First-principles data

formula  space group  system  functional  remark  result
Sn2GeSi5  R3m  -  TM  doubtful: it includes the strain energy of another functional's geometry  formation enthalpy 0.13 eV/atom
ScPtPdIn  F-43m, #216  -  DFT (r2SCAN)  -  length of lattice vector a 6.535 Å; mass per unit volume 10.98 g/cm³; avg. NN distance rNN 2.830 Å; shortest Pd–X distance (X in the first shell) 2.830 Å; maximum distance from Pd to its first-shell neighbors 2.830 Å
AlSc₃O₆  R3, #146  -  r²SCAN+rVV10  -  average volume per atom 10.7 A^3/atom
Ti6O  P-31m  -2% biaxial strain in the (11-20) plane  hybrid DFT (HSE06)  -  lowest zone-centre optic mode frequency (negative when imaginary) 176.6 cm⁻¹
Ba₂Ag₅YSe₅S  Cm, #8  -  DFT (r2SCAN)  -  mass per unit volume 6.196 g/cm³; avg. NN distance rNN 2.727 Å; length of lattice vector a 14.34 Å; unit-cell edge length b 4.316 Å; lattice parameter c 11.55 Å; lattice parameter β (conventional cell) 94.33 °
PtRuNi₂Si₂  P4mm, #99  -  hybrid DFT (HSE06)  -  average volume per atom 12.2 A^3/atom
WNb₅  Cmmm, #65  -  DFT (r2SCAN)  without LO-TO splitting  highest phonon wavenumber at q = 0 (without LO–TO splitting) 207 cm⁻¹
In₂AlP₂Sb  P3m1, #156  -  DFT-PBEsol  -  average volume per atom 26.5 A^3/atom
HfC₂  P6/mmm, #191  keeping the HfB₂ lattice  HISS  -  density of states N(E) averaged over approximately EF ± 0.2 eV 0.264 states/eV per atom; ⟨vF⟩ 9.971 10⁵ m/s
ordered Sr₂Zn₀.₅Cd₀.₅  Cmmm, #65  -  LDA (VWN)  -  density of states N(E) averaged over approximately EF ± 0.4 eV 0.894 states/eV per atom
In₂CoNiSb₂  R3m, #160  (10-10) biaxial strain, ε = -1%  DFT-PBEsol  -  average volume per atom 19.1 A^3/atom
Sr₂AgAu₃Al₆  P-6m2, #187  -  MS-PBEl  -  average volume per atom 20.1 A^3/atom
RbRhS2  P-3m1  -  DFT (r2SCAN)  -  average volume per atom 21.4 A^3/atom
IrAl₇  Cmmm, #65  -  PET-OMAD-S (machine-learned potential)  -  formation enthalpy -0.20 eV/atom
SnSc₄Te₇  P-3m1, #164  -  r²SCAN+rVV10  -  average volume per atom 30.4 A^3/atom
TiNiSi4  R-3m  +0.75% uniaxial strain along [11-20]  DFT (r2SCAN)  -  lattice parameter c 22.68 Å; mass per unit volume 4.133 g/cm³; avg. NN distance rNN 2.353 Å; shortest Si–X distance (X in the first shell) 2.272 Å; maximum distance from Si to its first-shell neighbors 2.976 Å; mean transverse strain ε_trans -0.214 %
ordered K₁.₅Rb₀.₅LiBi  Pm, #6  -  hybrid DFT (HSE06)  -  calculated band gap 0.80 eV
Hf₂CrMn₃  R-3m, #166  +0.75% uniaxial deformation along [1-100]  DFT-PBEsol  -  calculated band gap 0.00 eV
Pb₂TeI₂  R-3m, #166  -  optB88-vdW  -  formation enthalpy -0.83 eV/atom
CaNi₂GaSi  I4mm, #107  -  LAK  -  average volume per atom 16.4 A^3/atom
YInGa₂N₄  I-4, #82  (001) biaxial strain, ε = -1.2%  DFT (r2SCAN)  -  lowest zone-centre optic mode frequency (negative when imaginary) 149.6 cm⁻¹; average ε∞ 6.319; long-wavelength index of refraction (isotropic average) 2.514
MnMoAl  P4/nmm, #129  -  DFT (r2SCAN)  without LO-TO splitting  highest phonon wavenumber at q = 0 (without LO–TO splitting) 358 cm⁻¹
Ga₄PN₂Sb  R3m, #160  -  DFT (r2SCAN)  doubtful: the cells may differ in a second way, such as a distortion that only some of them made, so their differences needn't come from the stated change  lowest zone-centre optic mode frequency (negative when imaginary) 24.30 cm⁻¹
TiHfMoSi₆  P2, #3  -  r²SCAN+SOC  -  density of states N(E) averaged over approximately EF ± 0.2 eV 0.248 states/eV per atom